According to r2SCAN+rVV10, LuNiRbS₃ (space group P2₁/m, No. 11) has a minimum nickel–sulfur bond distance d_min of 2.24 Å, a minimum lutetium–sulfur bond distance d_min of 2.62 Å and a minimum rubidium–sulfur bond distance d_min of 3.29 Å.

At the DFT (r2SCAN) level, CaNb₂O₈Ta (space group Cmmm, No. 65) shows a minimum niobium–oxygen bond distance d_min of 1.97 Å, a minimum tantalum–oxygen bond distance d_min of 1.97 Å and a minimum calcium–oxygen bond distance d_min of 2.27 Å.

At the r2SCAN+rVV10 level, Sr2OBrCl (space group C2/m) shows a minimum strontium–oxygen bond distance d_min of 2.24 Å, a minimum strontium–chlorine bond distance d_min of 2.87 Å and a minimum strontium–bromine bond distance d_min of 3.30 Å.

According to r2SCAN+rVV10, HoLiSe₃Sr (space group C2/m, No. 12) has a minimum lithium–selenium bond distance d_min of 2.59 Å, a minimum holmium–selenium bond distance d_min of 2.81 Å and a minimum strontium–selenium bond distance d_min of 3.07 Å.

At the DFT (r2SCAN) level, Ca2Ni4AlSi3 (space group P-4m2) shows a minimum nickel–silicon bond distance d_min of 2.31 Å, a minimum nickel–aluminum bond distance d_min of 2.39 Å and a minimum calcium–nickel bond distance d_min of 3.03 Å.

At the DFT (r2SCAN) level, Zr6CuAu (space group Pm-3) shows a distance between nearest zirconium atoms of 2.72 Å, a minimum zirconium–copper bond distance d_min of 3.06 Å and a minimum zirconium–gold bond distance d_min of 3.07 Å.

According to r2SCAN+rVV10, FInSe (space group C2/m, No. 12) has a minimum indium–fluorine bond distance d_min of 2.12 Å and a minimum indium–selenium bond distance d_min of 2.64 Å.

According to DFT (r2SCAN), Ag₂Au₈Mn (space group C2/m, No. 12) has a minimum manganese–gold bond distance d_min of 2.85 Å, a distance between nearest gold atoms of 2.86 Å and a minimum silver–gold bond distance d_min of 2.89 Å.

At the r2SCAN+rVV10 level, C₁₈H₁₄O₃ (space group P-1, No. 2) shows a minimum carbon–hydrogen bond distance d_min of 1.08 Å, a minimum carbon–oxygen bond distance d_min of 1.22 Å and a distance between nearest carbon atoms of 1.34 Å.

According to DFT (r2SCAN), Fe₆IrNi (space group P4/mmm, No. 123) has a distance between nearest iron atoms of 2.49 Å, a minimum iron–nickel bond distance d_min of 2.49 Å and a minimum iron–iridium bond distance d_min of 2.53 Å.

According to r2SCAN+U, Cl₆CrNa₂ (space group P2₁/c, No. 14) has a minimum chromium–chlorine bond distance d_min of 2.28 Å and a minimum sodium–chlorine bond distance d_min of 2.79 Å.

According to DFT (r2SCAN), RhZnGa4 (space group I4/mcm) has a minimum rhodium–zinc bond distance d_min of 2.47 Å and a minimum rhodium–gallium bond distance d_min of 2.62 Å.

At the DFT (r2SCAN) level, Mg3Pt5 (space group Cmmm) shows a minimum magnesium–platinum bond distance d_min of 2.69 Å and a distance between nearest platinum atoms of 2.75 Å.

At the DFT (r2SCAN) level, GdP₂Tc₂ (space group I4/mmm, No. 139) shows a minimum technetium–phosphorus bond distance d_min of 2.35 Å and a minimum gadolinium–technetium bond distance d_min of 3.17 Å.

At the DFT (r2SCAN) level, Cu₆MnCm₄S₁₀ (space group P-1, No. 2) shows a minimum copper–sulfur bond distance d_min of 2.25 Å, a minimum manganese–sulfur bond distance d_min of 2.54 Å and a nearest-neighbour distance d(Cm–S) of 2.81 Å.

According to DFT (r2SCAN), Y4Pt3Sn (space group Pmm2) has a minimum yttrium–platinum bond distance d_min of 2.84 Å, a distance between nearest platinum atoms of 2.88 Å and a minimum platinum–tin bond distance d_min of 2.88 Å.

According to DFT (r2SCAN), Al₅Mn (space group Pmma, No. 51) has a minimum manganese–aluminum bond distance d_min of 2.51 Å.

At the r2SCAN+rVV10 level, Rb2NaAcBr6 (space group P21/c) shows a minimum sodium–bromine bond distance d_min of 2.90 Å, a minimum actinium–bromine bond distance d_min of 3.01 Å and a minimum rubidium–bromine bond distance d_min of 3.41 Å.

At the r2SCAN+rVV10 level, Bi₃Ca₂ (space group Pnna, No. 52) shows a distance between nearest bismuth atoms of 3.08 Å and a minimum calcium–bismuth bond distance d_min of 3.28 Å.

At the DFT (r2SCAN) level, PtV (space group P4/mmm, No. 123) shows a distance between nearest platinum atoms of 2.71 Å and a distance between nearest vanadium atoms of 2.71 Å.

According to DFT (r2SCAN), BaSr2IrO5 (space group Immm) has a minimum iridium–oxygen bond distance d_min of 1.92 Å, a minimum strontium–oxygen bond distance d_min of 2.46 Å and a minimum barium–oxygen bond distance d_min of 2.92 Å.

At the DFT (r2SCAN) level, Co₅Sc (space group P6/mmm, No. 191) shows a distance between nearest cobalt atoms of 2.38 Å and a minimum scandium–cobalt bond distance d_min of 2.75 Å.

At the DFT (r2SCAN) level, AuLaZn (space group Pnma, No. 62) shows a minimum gold–zinc bond distance d_min of 2.69 Å and a minimum lanthanum–gold bond distance d_min of 3.16 Å.

According to DFT (r2SCAN), Gd₂S₅Sn (space group Pbam, No. 55) has a minimum tin–sulfur bond distance d_min of 2.56 Å and a minimum gadolinium–sulfur bond distance d_min of 2.76 Å.